CaCu5-type GdFe5; r2SCAN+DMFT at 600 K with a fixed double counting, paramagnetic, with an assumed rate for phonons; electrical resistivity at 600 K from dynamical mean-field theory: 94 μΩ-cm
ZrFeCo [Imma, no. 74]; r2SCAN+DMFT at 600 K with a fixed double counting, paramagnetic, with an assumed rate for phonons; electrical resistivity at 600 K from dynamical mean-field theory: 98 μΩ-cm
Fe3Al8 [C2/c, no. 15]; r2SCAN+DMFT at 600 K with a fixed double counting, paramagnetic, with an assumed rate for phonons (remark: with mostly assumed scattering); electrical resistivity at 600 K from dynamical mean-field theory: 126 μΩ-cm; Seebeck coefficient S at T = 600 K from dynamical mean-field theory: 8.3 μV/K
full-Heusler Co2MnAl; r2SCAN+DMFT at 600 K with a fixed double counting, paramagnetic, with an assumed rate for phonons; electrical resistivity at 600 K from dynamical mean-field theory: 178 μΩ-cm; DMFT thermopower in the paramagnetic state at 600 K: 7 μV/K
Co23B6 [Fm-3m]; r2SCAN+DMFT at 600 K with a fixed double counting, paramagnetic, with an assumed rate for phonons; electrical resistivity at 600 K from dynamical mean-field theory: 72 μΩ-cm
Sc2Fe3Ga [R-3m, no. 166]; r2SCAN+DMFT at 600 K with a fixed double counting, paramagnetic, with an assumed rate for phonons; electrical resistivity at 600 K from dynamical mean-field theory: 107 μΩ-cm
Nd2CoS [Cmcm, no. 63]; r2SCAN+DMFT at 600 K with a fixed double counting, paramagnetic, with an assumed rate for phonons (remark: with mostly assumed scattering); electrical resistivity at 600 K from dynamical mean-field theory: 66 μΩ-cm; Seebeck coefficient S at T = 600 K from dynamical mean-field theory: -17.2 μV/K
K2NiF4-type Sr2RuO4, double counting: following, bands: r2scan, kelvin: 600; r2SCAN+DMFT at 600 K, paramagnetic, with an assumed rate for phonons; electrical resistivity at 600 K from dynamical mean-field theory: 175 μΩ-cm